Task: estimate the r²SCAN result for diffusion of S through the fcc Au lattice (remark: this method missed its lab check).
Answer: energy of the substitutional S above the most stable state of S there 0.00 eV, energy of the pair of substitutional S and a vacancy on Au sites above the most stable state of S there 0.08 eV and energy of the S interstitial or interstitialcy above the most stable state of S there 1.16 eV

Q: What does PBEsol give for grain-boundary diffusion of S along the Σ11 (332)[1-10] symmetric tilt boundary of fcc Cu (remark: the same calculation in r2SCAN missed its lab check)?
A: The energy of the substitutional S above the most stable state of S there is 0.00 eV, the energy of the pair of substitutional S and a vacancy on Cu sites above the most stable state of S there is 0.32 eV and the energy of the S interstitial or interstitialcy above the most stable state of S there is 0.01 eV.